Computed values

rev-vdW-DF2 predicts that an ordered monolayer of the phosphonic acid C12H24F3O3P (R-PO(OH)2 → RPO3H* + H*, R = 12,12,12-trifluorododecyl, H* on a surface anion) on Al2O3(0001) (α phase, clean surface) (Γ = 2.56 molecules nm⁻², 1/cell) (remark: this kind of calculation missed its lab check; such tilts were far too large; protons moved, so the layer isn't quite the equation's product; includes a rearrangement of the surface) has a θ_tilt of the chains (vs surface normal) of 62 degrees.

rev-vdW-DF2 predicts that an ordered monolayer of the phosphonic acid C8H19O3P (R-PO(OH)2 → RPO3H* + ½ H2, R = octyl) on pristine (111) facet of Au (Γ = 4.58 molecules nm⁻², 1/cell) (remark: this kind of calculation missed its lab check; such tilts were far too large; without the herringbone reconstruction) has a θ_tilt of the chains (vs surface normal) of 39 degrees.

rev-vdW-DF2 predicts that an ordered monolayer of the alkyne C14H26 (R-C≡CH → RCC* + ½ H2, R = dodecyl) on bare Mo(110) (3.58 molecules per nm², 1 per cell) (remark: this kind of calculation missed its lab check; such tilts were far too large) has a θ_tilt of the chains (vs surface normal) of 49 degrees.

rev-vdW-DF2 predicts that an ordered monolayer of the thiol C10H5F17S (R-SH → RS* + ½ H2, R = 1H,1H,2H,2H-perfluorodecyl) on bare TiN(100) (2.8 molecules per nm², 1 per cell) (remark: this kind of calculation missed its lab check; such tilts were far too large) has a θ_tilt of the chains (vs surface normal) of 47 degrees.

rev-vdW-DF2 gives an ordered monolayer of the phosphonic acid C12H27O3P (R-PO(OH)2 → RPO3H* + H*, R = dodecyl, H* on a surface anion) on bare m-HfO2(-111) surface (Γ = 2.29 molecules nm⁻², 1/cell) (remark: this kind of calculation missed its lab check; such tilts were far too large; protons moved, so the layer isn't quite the equation's product) a θ_tilt of the chains (vs surface normal) of 66 degrees.

rev-vdW-DF2 predicts that an ordered monolayer of the amine C6H7N (R-NH2 → RNH2*, R = phenyl) on bare W(110) (3.54 molecules per nm², 1 per cell) (remark: this kind of calculation missed its lab check; such tilts were far too large) has a θ_tilt of the chains (vs surface normal) of 51 degrees.

rev-vdW-DF2 gives an ordered monolayer of the sulfonic acid C12H26O3S (R-SO3H → RSO3* + ½ H2, R = dodecyl) on pristine (100) facet of Cu (Γ = 3.94 molecules nm⁻², 1/cell) (remark: this kind of calculation missed its lab check; such tilts were far too large) a θ_tilt of the chains (vs surface normal) of 43 degrees.

rev-vdW-DF2 predicts that an ordered monolayer of the alcohol C12H26O (R-OH → RO* + ½ H2, R = dodecyl) on bare Ru(0001) (3.97 molecules per nm², 1 per cell) (remark: this kind of calculation missed its lab check; such tilts were far too large) has a θ_tilt of the chains (vs surface normal) of 46 degrees.

rev-vdW-DF2 predicts that an ordered monolayer of the phosphonic acid C12H27O3P (R-PO(OH)2 → RPO3* + H2, R = dodecyl) on pristine (0001) facet of Co (Γ = 4.76 molecules nm⁻², 1/cell) (remark: this kind of calculation missed its lab check; such tilts were far too large) has a θ_tilt of the chains (vs surface normal) of 36 degrees.

rev-vdW-DF2 gives an ordered monolayer of the carboxylic acid C11H5F17O2 (R-COOH → RCOO* + H*, R = 1H,1H,2H,2H-perfluorodecyl, H* on a surface anion) on bare m-WO3(001) surface (Γ = 1.84 molecules nm⁻², 1/cell) (remark: this kind of calculation missed its lab check; such tilts were far too large; protons moved, so the layer isn't quite the equation's product) a θ_tilt of the chains (vs surface normal) of 63 degrees.

rev-vdW-DF2 gives an ordered monolayer of the alkene C6H12 (Ge-H* + R-CH=CH2 → Ge-CH2CH2R*, R = butyl) on H:Ge(100)-(2×1) with one Ge–H bond per dimer atom (Γ = 3.13 molecules nm⁻², 1/cell) (remark: this kind of calculation missed its lab check; such tilts were far too large) a θ_tilt of the chains (vs surface normal) of 61 degrees.

rev-vdW-DF2 predicts that an ordered monolayer of the silanetriol C12H25F3O3Si (O-H* + R-Si(OH)3 → O-Si(OH)2R* + H2O, R = 12,12,12-trifluorododecyl) on SiO2(101) (α-cristobalite, 4.9 single Si-OH/nm²) (Γ = 2.45 molecules nm⁻², 1/cell) (remark: this kind of calculation missed its lab check; such tilts were far too large; the silanes aren't cross-linked) has a θ_tilt of the chains (vs surface normal) of 61 degrees.

rev-vdW-DF2 predicts that an ordered monolayer of the amine C18H39N (R-NH2 → RNH2*, R = octadecyl) on TiO2(101) (anatase, clean surface) (Γ = 2.58 molecules nm⁻², 1/cell) (remark: this kind of calculation missed its lab check; such tilts were far too large) has a θ_tilt of the chains (vs surface normal) of 64 degrees.